| crystal | symmetry | system | theory | remark | result | experiment |
|---|---|---|---|---|---|---|
| NiRhAs | P4/nmm | arsenic-site zinc (Zn_As), 25% Zn substitution | DFT (r2SCAN) | doubtful | electronic density of states near the Fermi level (within about 0.4 eV) 0.627 states/eV per atom | - |
| HfZrCN | R3m | - | DFT (r2SCAN) | - | cell length a 3.259 angstrom; c lattice constant 16.02 angstrom | - |
| ordered LaCI0.5Br0.5 | - | neutral bromine-on-iodine antisite (Br_I) in a sheet, 24-atom simulation cell | DFT (PBEsol) | - | electronic density of states near the Fermi level (within about 0.4 eV) 0.273 states/eV per atom | - |
| MoTaS3Se | P3m1 | neutral molybdenum-on-sulfur antisite (Mo_S) (site 1 of 3), 24-atom simulation cell | DFT (PBE) | - | electronic density of states near the Fermi level (within about 0.4 eV) 0.235 states/eV per atom | - |
| Al2NP(11-20) slab | R3m | 8.6 Å thick layer | hybrid DFT (HSE06) | - | electron affinity (EA) 4.01 eV | - |
| ordered Mg0.25Cd0.5Zn0.25Te0.5Se0.5 | P1 | - | PBEsol+U | - | orientationally averaged effective hole mass (harmonic average) 0.238 m0 | - |
| ordered Si1.5Sn0.5C(11-20) slab | P3m1 | 5.3 Å thick layer | DFT (r2SCAN) | - | work function φ 4.81 eV | - |
| AlWN2(11-20) slab | P3m1 | 9.0 Å thick layer | optB86b-vdW | - | electronic density of states near the Fermi level (within about 0.2 eV) 0.272 states/eV per atom | - |
| PbMgO2 | P4mm | 2D form, number of layers: 4 | PBE+D3(BJ) | - | mean nearest-neighbor separation 2.099 angstrom; thickness between the outermost atoms 14.78 angstrom; mean interlayer distance 4.403 angstrom | - |
| La7RuPdTe2 | Cm | neutral La vacancy (site 1 of 7), 33-atom cell | DFT (LDA) | doubtful: the average over energy may be far from the value at the Fermi level itself, and can even change the other way | electronic density of states near the Fermi level (within about 0.4 eV) 1.046 states/eV per atom | - |
| ordered InSe0.625S0.375 | Pm | - | PBE+D3(BJ) | - | cell length a 6.880 angstrom; lattice parameter b 3.975 angstrom; c lattice constant 16.62 angstrom | - |
| Si2CGe | Pmm2 | - | PBEsol+D3 | - | electronic density of states near the Fermi level (within about 0.4 eV) 0.107 states/eV per atom | - |
| NiFeB2(100) slab | Pmn21 | 9.2 Å thick layer | PET-OMat-S (machine-learned potential) | - | surface energy σ 2.78 J/m² | - |
| wurtzite CdS | P63mc | Sb substituting for Cd, 5.56% Sb | hybrid DFT (HSE06) | - | calculated largest Eg near the Fermi energy 1.214 eV; calculated occupied-unoccupied gap 0.109 eV; M_tot per cell 1 Bohr magnetons; max. atomic spin moment ms 0.334 Bohr magnetons | undoped CdS (P63mc): band gap 2.4 eV (bulk) |
| Sc3In2GaN6 | P3m1 | - | PW91 | - | calculated band-gap energy 1.00 eV | - |
| TaRu2Al | P4/mmm | (110) surface, 8.8 Å film | DFT (r2SCAN) | doubtful: it includes the strain energy of another functional's geometry | surface energy σ 2.58 J/m² | - |
| Ta2GeTe | Imm2 | - | DFT (PBEsol) | - | formation energy from the elements -0.16 eV per atom | - |
| WAlGaO6(100) slab | P-421m | 9.2 Å thick layer | PBE0@PBE | - | calculated band-gap energy 4.02 eV | - |
| InZnScO4(11-20) slab | R3m | 3.4 Å thick layer | DFT (LDA) | - | electron affinity (EA) 4.19 eV | - |
| AuBi2 | - | (111) film, about 8 Å thick, with Ag for the outermost Bi | DFT (PBE) | - | mean nearest-neighbor separation 2.920 angstrom; thickness between the outermost atoms 4.321 angstrom; dNN between a substituted site and the rest of the film 2.921 angstrom | - |
| Bi3Sb3Se4Te5 | - | neutral selenium-on-tellurium antisite (Se_Te) (site 5 of 5) in a sheet, 30-atom simulation cell | HSE06@PBE | - | calculated largest Eg near the Fermi energy 1.166 eV; calculated occupied-unoccupied gap 1.166 eV | - |
| Sc2InGaO6 | R3 | - | DFT (PBEsol) | doubtful | orientationally averaged effective hole mass (harmonic average) 1.468 m0 | - |
| WSeTe | Pnnm | tellurium-site antimony (Sb_Te), 1/8 substitution | rev-vdW-DF2 | - | cell length a 5.900 angstrom; lattice parameter b 13.74 angstrom; c lattice constant 3.401 angstrom; mean dopant–neighbour distance over the 3 closest atoms 2.782 angstrom; relative change in volume per atom -0.501 % | - |
| ordered Sn0.875Si0.125 | I-42m | - | GFN1-xTB (tight binding) | doubtful: this method may have relaxed the cell to another structure than the given one | average volume per atom 21.1 Å³/atom | - |